Computed values

With GGA-PBE, we obtain for NbTaN2 [P-6m2] (using the TaVN2 cell parameters) a nearest-neighbor distance averaged over all atoms of 2.159 Å and a Nb-site bond length averaged over the 6 nearest neighbours of 2.161 Å.
Calculations on a sheet of ScSbSe2Te (+0.5% biaxial strain in its plane) with LDA yield a nearest-neighbor distance averaged over all atoms of 2.767 Å, a thickness between the outermost atoms of 6.629 Å, a shortest center-to-vertex distance in the Sc coordination polyhedron of 2.780 Å and a longest center-to-vertex distance in the Sc coordination polyhedron of 2.797 Å.
Calculations on CrB-type NiB (+1.5% strain along [001], no Poisson relaxation) with GGA-PBEsol yield a nearest-neighbor distance averaged over all atoms of 1.945 Å, a shortest center-to-vertex distance in the B coordination polyhedron of 1.803 Å and a longest center-to-vertex distance in the B coordination polyhedron of 1.803 Å.
Calculations on Sn3Si7 [I-4m2] (+1.5% strain along [001], no Poisson relaxation) with r²SCAN yield a nearest-neighbor distance averaged over all atoms of 2.481 Å, a shortest center-to-vertex distance in the Si coordination polyhedron of 2.414 Å and a longest center-to-vertex distance in the Si coordination polyhedron of 2.574 Å.
With GGA-PBEsol, we obtain for GaInSb2 [P3m1] (-3% strain along [11-20], no Poisson relaxation) a nearest-neighbor distance averaged over all atoms of 2.672 Å, a shortest center-to-vertex distance in the Sb coordination polyhedron of 2.639 Å and a longest center-to-vertex distance in the Sb coordination polyhedron of 2.803 Å.
Calculations on InMn3Ti3P [Amm2] (using the Ti3Mn3InAs cell parameters) with GGA-PBEsol (remark: doubtful) yield a nearest-neighbor distance averaged over all atoms of 2.514 Å and a P-site bond length averaged over the 12 nearest neighbours of 2.735 Å.
With GGA-PBE, we obtain for MoReNa2O6 [R-3] (+1.2% shear, axes [1-100] and [0001]) a nearest-neighbor distance averaged over all atoms of 2.081 Å, a shortest center-to-vertex distance in the Re coordination polyhedron of 1.929 Å and a longest center-to-vertex distance in the Re coordination polyhedron of 1.941 Å.
Calculations on B2 CsI (-3.6% biaxial strain in (110), no Poisson relaxation) with GGA-PBE yield a nearest-neighbor distance averaged over all atoms of 3.899 Å, a shortest center-to-vertex distance in the I coordination polyhedron of 3.899 Å and a longest center-to-vertex distance in the I coordination polyhedron of 3.996 Å.
With GGA-PBE, we obtain for LaY4N5 [R-3m] (+2% biaxial strain in the (0001) plane, other dimensions held) a nearest-neighbor distance averaged over all atoms of 2.516 Å, a shortest center-to-vertex distance in the La coordination polyhedron of 2.612 Å and a longest center-to-vertex distance in the La coordination polyhedron of 2.612 Å.
With GGA-PBEsol, we obtain for MnSnNP [P3m1] (+1% uniaxial strain along [1-100], other dimensions held) a nearest-neighbor distance averaged over all atoms of 2.039 Å, a shortest center-to-vertex distance in the P coordination polyhedron of 2.198 Å and a longest center-to-vertex distance in the P coordination polyhedron of 2.200 Å.
With GGA-PBEsol, we obtain for Ga5AlN6 [Cm] (+1.6% biaxial strain in the (001) plane, other dimensions held) a nearest-neighbor distance averaged over all atoms of 1.946 Å, a shortest center-to-vertex distance in the Al coordination polyhedron of 1.918 Å and a longest center-to-vertex distance in the Al coordination polyhedron of 1.927 Å.
With GGA-PBEsol, we obtain for Ag2Cd [I4/mmm] (+1.5% biaxial strain in the (001) plane, other dimensions held) a nearest-neighbor distance averaged over all atoms of 2.867 Å, a shortest center-to-vertex distance in the Cd coordination polyhedron of 2.888 Å and a longest center-to-vertex distance in the Cd coordination polyhedron of 3.436 Å.
With GGA-PBEsol, we obtain for Cr2O3S3 [C2/m] (using the Mo2O3S3 cell parameters) (remark: doubtful) a nearest-neighbor distance averaged over all atoms of 1.943 Å and a Cr-site bond length averaged over the 3 nearest neighbours of 1.836 Å.
Calculations on delafossite CoPdO2 (+2.4% strain along [11-20], no Poisson relaxation) with GGA-PBE yield a nearest-neighbor distance averaged over all atoms of 1.941 Å, a shortest center-to-vertex distance in the Pd coordination polyhedron of 2.019 Å and a longest center-to-vertex distance in the Pd coordination polyhedron of 2.019 Å.
With GGA-PBEsol, we obtain for Zn2Cd3S5 [I4/mmm] (using the Mg3Zn2S5 cell parameters) a nearest-neighbor distance averaged over all atoms of 2.520 Å and a Cd-site bond length averaged over the 6 nearest neighbours of 2.575 Å.
With GGA-PBEsol, we obtain for Ni2RuGe [Fm-3m] (using the RuNi2Sn cell parameters) a nearest-neighbor distance averaged over all atoms of 2.586 Å and a Ge-site bond length averaged over the 8 nearest neighbours of 2.586 Å.
Calculations on Zn2Hg3Se2Te3 [R3m] (+2.4% strain along [11-20], no Poisson relaxation) with GGA-PBE yield a nearest-neighbor distance averaged over all atoms of 2.683 Å, a shortest center-to-vertex distance in the Se coordination polyhedron of 2.491 Å and a longest center-to-vertex distance in the Se coordination polyhedron of 2.757 Å.
With GGA-PBEsol, we obtain for AlInP2 [P3m1] (using the GaAlP2 cell parameters) a nearest-neighbor distance averaged over all atoms of 2.322 Å and an In-site bond length averaged over the 4 nearest neighbours of 2.422 Å.
With GGA-PBE, we obtain for MoWPb2O8 [I-4] (+3% biaxial strain in (100), no Poisson relaxation) a nearest-neighbor distance averaged over all atoms of 1.937 Å, a shortest center-to-vertex distance in the W coordination polyhedron of 1.803 Å and a longest center-to-vertex distance in the W coordination polyhedron of 1.820 Å.
With GGA-PBEsol, we obtain for yavapaiite-type BaGeP2O8 (-3% strain along [100], no Poisson relaxation) a nearest-neighbor distance averaged over all atoms of 1.660 Å, a shortest center-to-vertex distance in the P coordination polyhedron of 1.520 Å and a longest center-to-vertex distance in the P coordination polyhedron of 1.562 Å.
With GGA-PBEsol, we obtain for MgAgCu [Imma] (+2% uniaxial strain along [010], other dimensions held) a nearest-neighbor distance averaged over all atoms of 2.669 Å, a shortest center-to-vertex distance in the Ag coordination polyhedron of 2.596 Å and a longest center-to-vertex distance in the Ag coordination polyhedron of 3.096 Å.
With GGA-PBE, we obtain for Hf2LaNaSe6 [Amm2] (using the NaLaHf2S6 cell parameters) a nearest-neighbor distance averaged over all atoms of 2.655 Å and a Se-site bond length averaged over the 2 nearest neighbours of 2.538 Å.
With GGA-PBEsol, we obtain for PdAuSn8 [C222] (+2% biaxial strain in the (001) plane, other dimensions held) a nearest-neighbor distance averaged over all atoms of 2.819 Å, a shortest center-to-vertex distance in the Pd coordination polyhedron of 2.807 Å and a longest center-to-vertex distance in the Pd coordination polyhedron of 2.816 Å.
Calculations on Al2InSb3 [P3m1] (using the InGa2Sb3 cell parameters) with GGA-PBE yield a nearest-neighbor distance averaged over all atoms of 2.720 Å and an Al-site bond length averaged over the 4 nearest neighbours of 2.724 Å.